We ran r²SCAN+U shifted to the HSE06 gap on Na4Ni7(PO4)6 (Cm) and found that its refractive index at 589 nm (along b) is 1.69, its refractive index at 589 nm (perpendicular to the ab plane) is 1.69 and its refractive index at 589 nm (along a) is 1.73. When the 193Ir Mössbauer spectrum of FeIr (#221) is calculated with r2SCAN meta-GGA, the isomer shift against Ir metal (Ir) is 0.11 mm/s. We ran r2SCAN meta-GGA on Nb12Al3Sb (#47) and found that its interband ε2 (3 eV) is 22 and its interband ε2 (5 eV) is 11. We ran r²SCAN+U on MgCoMn3O8 (#12) and found that its field gradient Vzz (Mg) is -1.37 ×10²¹ V/m², its field gradient's asymmetry (Mg) is 0.05, its quadrupole coupling size (Mg) is 6.61 MHz, its highest NQR line (Mg) is 1.98 MHz, its field gradient Vzz (Co) is -2.64 ×10²¹ V/m² and its field gradient's asymmetry (Co) is 0.35. We ran r2SCAN meta-GGA on Co2IrGa (F-43m) and found that its magnetic moment is 1.0 μB/atom. When Sr3O2(SO4) (#36) is calculated with r2SCAN meta-GGA, the formation energy is -2.5 eV/atom. When KNiIrCl6 (#149) is calculated with r²SCAN+U+rVV10, the volume is 25 Å³/atom. We ran r²SCAN+U on Co2IrO6 (#136) and found that its mean Bader charge (Co) is 1.60 e, its mean Bader charge (Ir) is 2.22 e and its mean Bader charge (O) is -0.90 e.